crystal	symmetry	method	result
Au$_{5}$Cu$_{5}$In$_{2}$	C2/m, No. 12	r2SCAN	N(E$_{F}$) with SOC 0.28 per eV per atom
Ba3Ag2Sb4	C2/m	r²SCAN+rVV10	N(E$_{F}$) with SOC 0.12 per eV per atom
La$_{3}$Pd$_{2}$PtSn$_{3}$	P-62m, No. 189	r2SCAN	N(E$_{F}$) with SOC 0.24 per eV per atom
HfSn2	P6222	r2SCAN	N(E$_{F}$) with SOC 0.39 per eV per atom
Hf$_{2}$InRu	P4/mmm, No. 123	r2SCAN	N(E$_{F}$) with SOC 0.68 per eV per atom
Sc3HfC2S2	P3m1	r2SCAN	N(E$_{F}$) with SOC 0.27 per eV per atom; E$_{coh}$ (SOC) 6.43 eV atom⁻¹
SnAuMg2La	I4mm, tetragonal	r2SCAN	N(E$_{F}$) with SOC 0.38 per eV per atom
AgAuSn6	R-3	r2SCAN	N(E$_{F}$) with SOC 0.43 per eV per atom
Pd$_{3}$S$_{2}$Sb$_{2}$	I2$_{1}$3, No. 199	r2SCAN	N(E$_{F}$) with SOC 0.24 per eV per atom
MgSc$_{2}$Sn$_{2}$	Cmc2$_{1}$, No. 36	r2SCAN	N(E$_{F}$) with SOC 0.22 per eV per atom
Cd$_{3}$Na$_{4}$O$_{8}$Pa	R-3m, No. 166	r2SCAN	N(E$_{F}$) with SOC 0.30 per eV per atom
RhSbSn	P2$_{1}$/c, No. 14	r2SCAN	N(E$_{F}$) with SOC 0.47 per eV per atom
AsGaSbSr$_{2}$	P2$_{1}$/m, No. 11	r²SCAN+rVV10	N(E$_{F}$) with SOC 0.43 per eV per atom
IrPt$_{5}$	C2/m, No. 12	r2SCAN	N(E$_{F}$) with SOC 1.46 per eV per atom; E$_{coh}$ (SOC) 5.31 eV atom⁻¹
As$_{4}$AuCa$_{2}$Pd$_{3}$	P-4m2, No. 115	r2SCAN	N(E$_{F}$) with SOC 0.28 per eV per atom
BaPb	Cmcm, No. 63	r2SCAN	N(E$_{F}$) with SOC 0.30 per eV per atom